crystal  space group  system  method  atomic volume [Å³/atom]
Pb₄C₃Ge  P4̄m2, no. 115  +3% biaxial strain in the (001) plane  PBEsol  22.0
HfTaC2  P4/mmm  -  WC  11.6